Simulation summary

crystal; system; functional; Wiberg bond index of the Al–Sb bond to the leaving group; IAO partial charge of the central Al [e]; net atomic charge of the leaving Sb from IAO population analysis [e]
first transition structure for hydrolytic scission of the Al-Sb bond of AlCl2(H2O)-SbH2, a molecular model of AlSb, in water; "3 further explicit waters, in pure water, hydrolysis; at this point: Al-Sb breaks"; ωB97M-V/SMD//B3LYP-D4; 0.22; 1.15; -0.47